With DFT (PBEsol), we obtain for S substituting for Si at the Σ5 (210)[001] symmetric tilt grain boundary in fluorite NiSi2 (one solute atom per 1.30 nm²) (remark: not checked against measurements) a segregation energy at the most stable site, relative to a substitutional site in bulk NiSi2 (negative = favorable segregation) of -0.85 eV.
Calculations on Ni substituting for Si at the coincidence interface of Si-terminated NiSi2(111) with Ta-terminated WC-type TaN(0001) (one antisite atom per 0.88 nm², matched at 7:12 surface cells, rotated by 10.9°, TaN strained by -1% and -1%) with DFT (PBEsol) (remark: not checked against measurements; an idealized interface, with no sites tried inside the TaN) yield a segregation energy at the most stable site, relative to a substitutional site in bulk NiSi2 (negative = favorable segregation) of 0.14 eV.
With RPBE, we obtain for Cl substituting for Ni at the metastable form of the coincidence interface of Si-terminated NiSi2(111) with O-terminated α-quartz SiO2(0001) (one solute atom per 0.88 nm², matched at 7:4 surface cells, rotated by 19.1°, SiO2 strained by 2.4% and 2.4%) (remark: not checked against measurements; an idealized interface, with no sites tried inside the SiO2; the partner has distorted; the clean interface may be only metastable; a lower, rearranged form isn't counted; the solute relaxes over 1 Å off that site) a segregation energy at the most stable site, relative to a substitutional site in bulk NiSi2 (negative = favorable segregation) of -4.78 eV.
With DFT (r2SCAN), we obtain for Ni substituting for Si at the coincidence interface of Si-terminated NiSi2(111) with Ti-terminated TiN(111) (substituting on the most compressed Si site, one antisite atom per 0.88 nm², matched at 7:12 surface cells, rotated by 10.9°, TiN strained by -2.8% and -2.8%) (remark: not checked against measurements; an idealized interface, with no sites tried inside the TiN) an impurity segregation energy with respect to a substitutional lattice site in bulk NiSi2 (negative if bound) of 0.44 eV.